Simulation summary

crystal  symmetry  case  method  remark  result
hexagonal La2O3  P-3m1  C on O's site, net spin 1 μB at charge +1 and 2 μB at charge 0, in a metastable form at charge +1  HSE06  one charge is never the lowest (negative U); a lower electronic state was found; such values missed their lab check  emission FWHM at 0 K for electron capture in charge state +1 0.41 eV
beta-silicon nitride  -  Tc-on-Si substitution (Tc_Si), total spin moment of 3 μB in the -4 charge state and 2 μB in the -5 charge state  HISS  one charge is never the lowest (negative U); an unsure charge correction; such values missed their lab check  emission FWHM at 0 K for electron capture in charge state -4 0.52 eV; emission linewidth at 0 K for hole capture by the -5 charge state 0.52 eV
MgO (magnesium oxide)  -  Nb-on-Mg substitution (Nb_Mg), total spin moment of 0 μB in the +3 charge state and 1 μB in the +2 charge state  r²SCAN  such values missed their lab check  emission FWHM at 0 K for electron capture in charge state +3 0.71 eV
rutile TiO2  P42/mnm  Pd on Ti's site, net spin 0 μB at charge 0 and 1 μB at charge -1  DD-r2SCAN  depends on the cell's size; such values missed their lab check  emission FWHM at 0 K for electron capture in charge state 0 0.52 eV
HfO2 (hafnium oxide)  Pca21  C-on-O substitution (C_O), 3-fold Hf-coordinated O site, mean distance 2.10 Å, total magnetic moment 1 μB for q = +1 and 0 μB for q = 0, metastable configuration for q = +1  r²SCAN  such values missed their lab check  emission FWHM at 0 K for electron capture in charge state +1 0.49 eV; emission linewidth at 0 K for hole capture by the 0 charge state 0.50 eV
HfZrO4 (HZO)  Pc  H–W complex (H_i–W_Hf), M_tot = 1 μ_B at q = +2, M_tot = 2 μ_B at q = +1, metastable state at q = +1  HISS  the pair isn't bound at some charges; the host also self-traps holes; such values missed their lab check  emission linewidth at 0 K for hole capture by the +1 charge state 0.57 eV
cubic yttrium oxide  Ia-3  Ni-on-Y substitution (Ni_Y), 6-fold O-coordinated Y site, mean distance 2.28 Å, total magnetic moment 1 μB for q = +2 and 0 μB for q = +1, metastable configuration for q = +2  DD-r2SCAN  the same atoms are lower as another defect; such values missed their lab check  emission FWHM at 0 K for electron capture in charge state +2 0.48 eV
rutile germanium dioxide  P42/mnm  Zn-on-Ge substitution (Zn_Ge), M_tot = 2 μ_B at q = 0, M_tot = 1 μ_B at q = -1, metastable state at q = 0  HISS  a lower electronic state was found; such values missed their lab check  emission FWHM at 0 K for electron capture in charge state 0 0.57 eV
ZnO (zinc oxide)  -  Sb-on-Zn substitution (Sb_Zn), total spin moment of 1 μB in the +2 charge state and 0 μB in the +1 charge state  DD-r2SCAN  one charge is never the lowest (negative U); such values missed their lab check  emission FWHM at 0 K for electron capture in charge state +2 0.36 eV; emission linewidth at 0 K for hole capture by the +1 charge state 0.43 eV